Calculated properties

PBEsol+D3(BJ) run on Cd4MgSe5 (I-4m2) finished: calculated lowest direct band-gap energy E_dir = 1.014 eV
PET-OMAD-S (machine-learned potential) run on Ba3SrSi8 (Cmmm), -0.8% equibiaxial strain in (001) finished: V/N = 23.8 Å³/atom
PET-OMAD-S (machine-learned potential) run on CdMgSSe (P3m1) finished: ΔH_f = -0.96 eV per atom
AM05 run on TaAl2 (P6222), at 4 GPa finished: V/N = 16.0 Å³/atom
r2SCAN run on ScNbO4 (Cmmm), shear strain of +3.6% between the [100] and [001] directions finished: effective mass of electrons = 0.87 mₑ
revTPSS run on Mo3Sb2 (R-3m), external pressure of 3 GPa finished: V/N = 18.7 Å³/atom
LDA run on Pb8S2Se3Te3 (Pmm2), +2% uniaxial strain along [001] finished: V/N = 29.1 Å³/atom
PBE run on WMoGe2Si2 (P4mm), -0.5% uniaxial deformation along [110] finished: electronic DOS in a window of about ±0.2 eV centered on the Fermi energy = 0.162 states/eV per atom, energy difference ΔE with respect to the unstrained lattice = 0.461 meV/atom, σ_uniaxial (tensile > 0) = -1.969 GPa